Calculated properties

Compound, Case, Method, Remark, "log10 D (cm²/s) at 100 °C, q = +2", "log10 D (cm²/s) at 200 °C, q = +2", "log10 D (cm²/s) at 300 °C, q = +2", "log10 D (cm²/s) at 400 °C, q = +2"
an O vacancy in amorphous InGaZnO4 (cooled at 3 K/ps), 168-atom sample no. 3, HSE06 (relaxed in HSE06) + transition-state theory with r²SCAN prefactors, a learned potential made the glass; not checked against measurements, -18.8, -15.0, -12.6, -11.0